At the RPBE//rev-vdW-DF2 level, TiF on the N/Ti-terminated (100) surface of TiN (remark: the same calculation in rev-vdW-DF2 missed its lab check) shows a formation energy relative to Ti(s), HF(g) and H2(g) of -0.28 eV. At the rev-vdW-DF2 level, HfHCl adsorbed on Hf/N-terminated HfN(100) shows a total net Bader charge summed over the adsorbate atoms of -0.37 e, a ΔΦ_ads at an area of 1.03 nm² per adsorbate of 0.34 eV and a harmonic ν_max of the adsorbate of 1327 1/cm. At the r²SCAN+rVV10 level, nickel cluster containing 3 atoms, supported on tungsten(110) (most stable structure located, not reacted with the substrate) (remark: this method missed its lab check) shows an energy gain per atom on clustering of isolated adatoms (positive if clustering is favorable) of 0.19 eV, a single-atom removal energy, referenced to an isolated adatom on the surface of 0.33 eV, an energy per atom above the bulk-metal reference of -0.07 eV and a mean adsorption energy per atom relative to free atoms (positive = exothermic) of 4.92 eV. At the r²SCAN level, a Ga atom (bonded to 4 O; 3.58 Å from the defect) at an O vacancy holding one H (charge +1; as H on metal; the missing O was bonded to 1 In, 1 Ga and 2 Zn; nearest metals Zn at 2.1 Å, Ga at 2.1 Å, In at 2.1 Å, Zn at 2.3 Å and Zn at 3.3 Å) in a-InGaZnO4 (remark: such values missed their lab check; a learned potential made the glass) shows a gallium-71 quadrupolar coupling C_Q of 16.4 MHz and an EFG asymmetry parameter η of 0.23.